Computed values

Formula	Symmetry	System	Method	Mean electron effective mass [electron masses]
Pb2MoO5	C2/m	-	r2SCAN	1.05
ordered Ge0.25Si0.75O2	Cmmm	-1.5% uniaxial strain parallel to [010]	PBE	0.41